Computed values

zinc-blende Si0.5Ge0.5, Si vacancy, an ordered alloy, charge -2, spin 1, about C3v symmetry, nucleus: Si with 4 Ge at 2.40 to 2.41 Å, 6.22 Å from the atom with the most spin, mean of 6 alike
functional: hybrid DFT (HSE06)
remark: the ground state is unsure; the isotropic part lacks core polarization
isotropic hyperfine interaction with the ²⁹Si nucleus: -4.89 MHz
anisotropic HF interaction constant b for ²⁹Si (defined by A∥ = a + 2b): -1.07 MHz